Computed values

## SnAsTe3, 2D slab
PBEsol results
vacuum work function: 4.86 eV

## Na2Ca2C3O9 (Amm2), Cl substituting for O (site 3 of 4), 2.78% Cl
mTASK results
net magnetic moment of the simulation cell (spin only): 1 Bohr magnetons
maximum atom-resolved spin moment: 0.354 Bohr magnetons

## AlGeP (P3m1), (11-20) surface, 7.8 Å film
HSEsol results
valence band maximum below the vacuum level: 5.46 eV

## Fe3Ge (Fm-3m, #225), Ag atom occupying a Fe lattice site (next to 8 Fe), substitution level 1/24
r2SCAN results
remark: doubtful: it includes the strain energy of another functional's geometry
ΔE_sub: 1.98 eV